Relaxed structures from a DFT study of the step SiH3CH3(g) → SiH2CH3* + H* (at the two atoms of one dimer (bare Ge and bare Ge)) on clean Ge(001)-2×1

They can include metastable forms, forms that only their symmetry keeps from distorting, and reference structures, such as a clean host or a free molecule. Many lattices were held, and may come from another functional. Learned potentials proposed many of the starting structures, and made any amorphous part.

A slab (1 C, 112 Ge, 38 H and 1 Si atoms), relaxed in r2SCAN+rVV10 with the first 64 atoms held:
152
Lattice="16.001 0 0 0 16.001 0 0 0 23" pbc="T T F"
H 2 0.829 4.75
H 6 0.829 4.75
H 10.001 0.829 4.75
H 14.001 0.829 4.75
H 2 3.171 4.75
H 6 3.171 4.75
H 10.001 3.171 4.75
H 14.001 3.171 4.75
H 2 4.829 4.75
H 6 4.829 4.75
H 10.001 4.829 4.75
H 14.001 4.829 4.75
H 2 7.171 4.75
H 6 7.171 4.75
H 10.001 7.171 4.75
H 14.001 7.171 4.75
H 2 8.83 4.75
H 6 8.83 4.75
H 10.001 8.83 4.75
H 14.001 8.83 4.75
H 2 11.172 4.75
H 6 11.172 4.75
H 10.001 11.172 4.75
H 14.001 11.172 4.75
H 2 12.83 4.75
H 6 12.83 4.75
H 10.001 12.83 4.75
H 14.001 12.83 4.75
H 2 15.172 4.75
H 6 15.172 4.75
H 10.001 15.172 4.75
H 14.001 15.172 4.75
Ge 2 2 5.75
Ge 6 2 5.75
Ge 10.001 2 5.75
Ge 14.001 2 5.75
Ge 2 6 5.75
Ge 6 6 5.75
Ge 10.001 6 5.75
Ge 14.001 6 5.75
Ge 2 10.001 5.75
Ge 6 10.001 5.75
Ge 10.001 10.001 5.75
Ge 14.001 10.001 5.75
Ge 2 14.001 5.75
Ge 6 14.001 5.75
Ge 10.001 14.001 5.75
Ge 14.001 14.001 5.75
Ge 0 2 7.164
Ge 4 2 7.164
Ge 8.001 2 7.164
Ge 12.001 2 7.164
Ge 0 6 7.164
Ge 4 6 7.164
Ge 8.001 6 7.164
Ge 12.001 6 7.164
Ge 0 10.001 7.164
Ge 4 10.001 7.164
Ge 8.001 10.001 7.164
Ge 12.001 10.001 7.164
Ge 0 14.001 7.164
Ge 4 14.001 7.164
Ge 8.001 14.001 7.164
Ge 12.001 14.001 7.164
Ge 4.065 0 8.58
Ge 7.991 0.001 8.583
Ge 12.062 0 8.581
Ge 15.988 0 8.582
Ge 4.016 4 8.582
Ge 7.938 3.998 8.578
Ge 12.014 3.996 8.575
Ge 15.942 3.999 8.577
Ge 4.065 8 8.582
Ge 7.979 8.002 8.575
Ge 12.052 8 8.575
Ge 15.991 8.001 8.58
Ge 4.018 12 8.582
Ge 7.94 12.002 8.58
Ge 12.014 12.004 8.575
Ge 15.942 12.002 8.578
Ge 2.033 0.001 9.906
Ge 10.035 0.002 9.917
Ge 1.969 4.002 9.907
Ge 9.974 3.997 9.897
Ge 2.034 8.002 9.91
Ge 10.02 8.004 9.898
Ge 1.971 12 9.907
Ge 9.976 12.002 9.902
Ge 6.031 0 10.092
Ge 14.029 -0.001 10.092
Ge 5.973 4.007 10.096
Ge 13.973 3.991 10.079
Ge 6.029 8.001 10.098
Ge 14.023 8.001 10.075
Ge 5.975 11.994 10.097
Ge 13.971 12.008 10.082
Ge 2 2.001 11.302
Ge 9.995 2.007 11.309
Ge 1.998 6 11.305
Ge 9.949 5.993 11.262
Ge 2 10.003 11.306
Ge 9.959 10.008 11.276
Ge 2 14.001 11.3
Ge 9.995 13.997 11.305
Ge 14.014 5.997 11.53
Ge 14.012 10.002 11.537
Ge 5.998 2.001 11.556
Ge 14 2 11.558
Ge 6.016 6 11.571
Ge 6.019 10 11.572
Ge 5.999 14 11.557
Ge 14 14 11.561
Ge 11.892 6.038 12.801
Ge 11.899 9.967 12.83
Ge 3.913 1.871 12.903
Ge 11.917 1.862 12.91
Ge 0.084 2.129 12.9
Ge 8.079 2.133 12.91
Ge 0.08 5.868 12.905
Ge 8.12 5.909 12.888
Ge 3.917 6.132 12.901
Ge 3.921 9.869 12.902
Ge 0.082 10.131 12.904
Ge 8.123 10.088 12.895
Ge 0.087 13.868 12.901
Ge 8.081 13.867 12.907
Ge 3.913 14.132 12.901
Ge 11.912 14.139 12.907
Ge 8.984 0 13.692
Ge 3.011 4.003 13.693
Ge 10.964 3.965 13.703
Ge 0.982 7.999 13.693
Ge 3.013 11.998 13.691
Ge 10.958 12.041 13.713
Ge 0.988 15.999 13.69
Ge 8.694 7.995 14.06
Ge 11.197 7.996 14.121
Ge 3.38 0 14.525
Ge 11.378 0 14.528
Ge 0.613 3.996 14.526
Ge 8.578 4.025 14.514
Ge 3.376 8.001 14.524
Ge 0.617 12.001 14.527
Ge 8.573 11.978 14.519
H 8.226 7.99 15.533
H 13.688 8.223 16.055
H 12.694 5.39 16.198
Si 12.264 7.826 16.24
H 11.109 5.733 16.914
C 12.15 6.067 16.864
H 11.633 8.781 17.188
H 12.585 5.976 17.863

A slab (1 C, 112 Ge, 38 H and 1 Si atoms), relaxed in rev-vdW-DF2 with the first 64 atoms held:
152
Lattice="16.001 0 0 0 16.001 0 0 0 23" pbc="T T F"
H 2 0.829 4.75
H 6 0.829 4.75
H 10.001 0.829 4.75
H 14.001 0.829 4.75
H 2 3.171 4.75
H 6 3.171 4.75
H 10.001 3.171 4.75
H 14.001 3.171 4.75
H 2 4.829 4.75
H 6 4.829 4.75
H 10.001 4.829 4.75
H 14.001 4.829 4.75
H 2 7.171 4.75
H 6 7.171 4.75
H 10.001 7.171 4.75
H 14.001 7.171 4.75
H 2 8.83 4.75
H 6 8.83 4.75
H 10.001 8.83 4.75
H 14.001 8.83 4.75
H 2 11.172 4.75
H 6 11.172 4.75
H 10.001 11.172 4.75
H 14.001 11.172 4.75
H 2 12.83 4.75
H 6 12.83 4.75
H 10.001 12.83 4.75
H 14.001 12.83 4.75
H 2 15.172 4.75
H 6 15.172 4.75
H 10.001 15.172 4.75
H 14.001 15.172 4.75
Ge 2 2 5.75
Ge 6 2 5.75
Ge 10.001 2 5.75
Ge 14.001 2 5.75
Ge 2 6 5.75
Ge 6 6 5.75
Ge 10.001 6 5.75
Ge 14.001 6 5.75
Ge 2 10.001 5.75
Ge 6 10.001 5.75
Ge 10.001 10.001 5.75
Ge 14.001 10.001 5.75
Ge 2 14.001 5.75
Ge 6 14.001 5.75
Ge 10.001 14.001 5.75
Ge 14.001 14.001 5.75
Ge 0 2 7.164
Ge 4 2 7.164
Ge 8.001 2 7.164
Ge 12.001 2 7.164
Ge 0 6 7.164
Ge 4 6 7.164
Ge 8.001 6 7.164
Ge 12.001 6 7.164
Ge 0 10.001 7.164
Ge 4 10.001 7.164
Ge 8.001 10.001 7.164
Ge 12.001 10.001 7.164
Ge 0 14.001 7.164
Ge 4 14.001 7.164
Ge 8.001 14.001 7.164
Ge 12.001 14.001 7.164
Ge 4.069 0 8.63
Ge 7.999 0.001 8.626
Ge 12.064 0 8.633
Ge 15.993 0.001 8.623
Ge 4.013 4 8.623
Ge 7.931 3.997 8.625
Ge 12.011 3.996 8.614
Ge 15.945 3.999 8.625
Ge 4.068 8 8.633
Ge 7.98 8.002 8.617
Ge 12.044 8 8.624
Ge 15.997 8.002 8.621
Ge 4.015 11.999 8.623
Ge 7.935 12.004 8.628
Ge 12.012 12.004 8.615
Ge 15.944 12.002 8.627
Ge 2.031 0.002 10.002
Ge 10.035 0.003 10.018
Ge 1.975 4.001 10.003
Ge 9.973 3.993 9.983
Ge 2.03 8.003 10.007
Ge 10.011 8.007 9.998
Ge 1.977 11.998 10.003
Ge 9.978 12.004 9.989
Ge 14.026 8.002 10.146
Ge 6.042 0 10.171
Ge 14.038 -0.001 10.171
Ge 5.964 4.008 10.175
Ge 13.968 3.993 10.152
Ge 6.036 8.001 10.179
Ge 5.966 11.993 10.176
Ge 13.966 12.008 10.157
Ge 2.002 2.001 11.449
Ge 1.994 6.001 11.449
Ge 9.94 5.985 11.395
Ge 9.954 10.018 11.416
Ge 2 14.001 11.442
Ge 9.995 13.992 11.448
Ge 9.994 2.012 11.456
Ge 1.997 10.003 11.455
Ge 14.018 5.999 11.637
Ge 14.018 10.001 11.644
Ge 5.998 2.003 11.67
Ge 14.001 2.004 11.668
Ge 6.014 6 11.691
Ge 6.018 10 11.69
Ge 5.999 13.999 11.671
Ge 14 13.998 11.673
Ge 11.899 6.043 12.952
Ge 11.913 9.97 12.991
Ge 3.928 1.849 13.075
Ge 11.931 1.842 13.078
Ge 0.071 2.152 13.071
Ge 8.063 2.157 13.085
Ge 0.065 5.842 13.075
Ge 8.108 5.881 13.064
Ge 3.924 6.159 13.072
Ge 3.931 9.845 13.076
Ge 8.11 10.113 13.072
Ge 0.066 10.154 13.079
Ge 0.074 13.843 13.069
Ge 8.068 13.842 13.078
Ge 3.924 14.156 13.07
Ge 11.924 14.165 13.075
Ge 8.998 0 13.875
Ge 2.999 4.004 13.882
Ge 10.953 3.963 13.901
Ge 0.984 7.997 13.885
Ge 3 11.999 13.88
Ge 10.945 12.05 13.917
Ge 0.998 15.999 13.877
Ge 8.674 7.994 14.245
Ge 11.195 7.998 14.306
Ge 3.417 0 14.777
Ge 11.418 0.003 14.776
Ge 0.573 3.995 14.779
Ge 8.533 4.025 14.777
Ge 3.406 8 14.78
Ge 0.576 12.003 14.781
Ge 8.523 11.978 14.782
H 8.209 7.988 15.737
H 13.759 8.189 16.188
H 12.738 5.347 16.328
Si 12.325 7.801 16.408
C 12.212 6.024 17.022
H 11.161 5.698 17.093
H 11.726 8.754 17.396
H 12.673 5.916 18.017

A slab (1 C, 112 Ge, 38 H and 1 Si atoms), relaxed in PBEsol with the first 64 atoms held:
152
Lattice="16.001 0 0 0 16.001 0 0 0 23" pbc="T T F"
H 2 0.829 4.75
H 6 0.829 4.75
H 10.001 0.829 4.75
H 14.001 0.829 4.75
H 2 3.171 4.75
H 6 3.171 4.75
H 10.001 3.171 4.75
H 14.001 3.171 4.75
H 2 4.829 4.75
H 6 4.829 4.75
H 10.001 4.829 4.75
H 14.001 4.829 4.75
H 2 7.171 4.75
H 6 7.171 4.75
H 10.001 7.171 4.75
H 14.001 7.171 4.75
H 2 8.83 4.75
H 6 8.83 4.75
H 10.001 8.83 4.75
H 14.001 8.83 4.75
H 2 11.172 4.75
H 6 11.172 4.75
H 10.001 11.172 4.75
H 14.001 11.172 4.75
H 2 12.83 4.75
H 6 12.83 4.75
H 10.001 12.83 4.75
H 14.001 12.83 4.75
H 2 15.172 4.75
H 6 15.172 4.75
H 10.001 15.172 4.75
H 14.001 15.172 4.75
Ge 2 2 5.75
Ge 6 2 5.75
Ge 10.001 2 5.75
Ge 14.001 2 5.75
Ge 2 6 5.75
Ge 6 6 5.75
Ge 10.001 6 5.75
Ge 14.001 6 5.75
Ge 2 10.001 5.75
Ge 6 10.001 5.75
Ge 10.001 10.001 5.75
Ge 14.001 10.001 5.75
Ge 2 14.001 5.75
Ge 6 14.001 5.75
Ge 10.001 14.001 5.75
Ge 14.001 14.001 5.75
Ge 0 2 7.164
Ge 4 2 7.164
Ge 8.001 2 7.164
Ge 12.001 2 7.164
Ge 0 6 7.164
Ge 4 6 7.164
Ge 8.001 6 7.164
Ge 12.001 6 7.164
Ge 0 10.001 7.164
Ge 4 10.001 7.164
Ge 8.001 10.001 7.164
Ge 12.001 10.001 7.164
Ge 0 14.001 7.164
Ge 4 14.001 7.164
Ge 8.001 14.001 7.164
Ge 12.001 14.001 7.164
Ge 4.067 0 8.593
Ge 7.996 0.001 8.592
Ge 12.065 0 8.596
Ge 15.989 0 8.592
Ge 4.018 4.001 8.593
Ge 7.935 3.999 8.593
Ge 12.011 3.997 8.585
Ge 15.94 3.999 8.591
Ge 4.069 8 8.597
Ge 7.981 8.002 8.588
Ge 12.051 8.001 8.592
Ge 15.993 8.002 8.59
Ge 4.017 11.999 8.594
Ge 7.937 12.002 8.595
Ge 12.012 12.003 8.586
Ge 15.938 12.002 8.593
Ge 2.033 0.002 9.933
Ge 10.036 0.001 9.946
Ge 1.972 4 9.932
Ge 9.973 3.998 9.927
Ge 2.034 8.002 9.936
Ge 10.018 8.006 9.931
Ge 1.971 11.999 9.932
Ge 9.975 11.996 9.931
Ge 6.038 0 10.11
Ge 5.97 4.009 10.12
Ge 13.967 3.993 10.101
Ge 6.034 7.999 10.122
Ge 14.027 8.003 10.097
Ge 5.971 11.99 10.121
Ge 13.964 12.008 10.106
Ge 14.033 15.999 10.115
Ge 2.001 2.001 11.349
Ge 1.999 5.999 11.346
Ge 9.952 5.993 11.313
Ge 9.962 10.008 11.331
Ge 1.999 14.001 11.342
Ge 9.994 13.994 11.347
Ge 9.996 2.007 11.355
Ge 1.999 10.002 11.352
Ge 6.001 2 11.584
Ge 14 2.001 11.586
Ge 6.018 6.001 11.608
Ge 14.019 5.999 11.563
Ge 6.02 9.997 11.608
Ge 14.013 10.003 11.572
Ge 6 14 11.585
Ge 13.998 13.999 11.594
Ge 0.079 2.147 12.95
Ge 8.118 5.896 12.946
Ge 11.902 6.046 12.859
Ge 3.92 6.15 12.948
Ge 11.905 9.964 12.893
Ge 0.083 13.85 12.95
Ge 3.918 14.149 12.947
Ge 11.922 1.843 12.958
Ge 3.922 1.851 12.951
Ge 8.074 2.148 12.959
Ge 0.082 5.85 12.953
Ge 3.925 9.85 12.951
Ge 0.079 10.15 12.956
Ge 8.118 10.1 12.954
Ge 8.076 13.851 12.954
Ge 11.913 14.161 12.955
Ge 1.003 -0.001 13.713
Ge 9 0 13.717
Ge 3 4.001 13.713
Ge 10.944 3.958 13.73
Ge 1.001 8 13.715
Ge 2.998 11.999 13.713
Ge 10.933 12.053 13.744
Ge 8.689 7.994 14.114
Ge 11.187 7.996 14.194
Ge 3.384 -0.001 14.599
Ge 11.381 0.001 14.605
Ge 0.616 3.996 14.6
Ge 8.571 4.022 14.592
Ge 3.379 8 14.6
Ge 0.617 12.003 14.604
Ge 8.559 11.983 14.599
H 8.227 7.988 15.598
H 13.644 8.239 16.193
H 12.577 5.384 16.337
Si 12.203 7.842 16.345
C 12.07 6.095 17.013
H 11.017 5.785 17.114
H 11.542 8.826 17.265
H 12.549 6.022 18.004
